With r2SCAN+rVV10 with HSE06 band edges, we obtain for a NaBr(100)/PbS(100) junction a band offset VBM(NaBr) − VBM(PbS) of -2.67 eV and a band offset CBM(NaBr) − CBM(PbS) of 2.23 eV. Calculations on a ZrS2(0001)/HfSiO4(101) junction with r2SCAN+rVV10 with HSE06 band edges yield a band offset VBM(ZrS2) − VBM(HfSiO4) of -0.151 eV and a band offset CBM(ZrS2) − CBM(HfSiO4) of -5.77 eV. With r2SCAN+rVV10 with HSE06 band edges, we obtain for P4/nmm NdSF(001) on I-42d CuGaSe2(101) (remark: 4f levels left out) a band offset VBM(NdSF) − VBM(CuGaSe2) of -1.56 eV and a band offset CBM(NdSF) − CBM(CuGaSe2) of -0.874 eV. With r2SCAN+rVV10 with HSE06 band edges, we obtain for R-3m KLuS2(0001) on P63/mmc WSe2(0001) a band offset VBM(KLuS2) − VBM(WSe2) of 0.802 eV and a band offset CBM(KLuS2) − CBM(WSe2) of 2.67 eV.